aminated m-HfO2(001) (3.8 μ-NH2 nm⁻², 3.8 μ-OH nm⁻²), surface N atom (bonded to 3 H and Hf; 1.0 Å above the adsorbate-free surface's top heavy atom) beside reacted H2O (split into OH (on Hf) and H (on N)), adsorbed at a surface density of 0.95 × 10¹⁴ per cm² by r²SCAN ΔSCF on r²SCAN+rVV10 geometries (remark: its lab check passed, but had no case like this; the surface is metastable, as it has a lower form; other products may be lower) → N 1s BE (vs. E_vac of the adsorbate-free surface, one-point calibration to experiment) 405.10 eV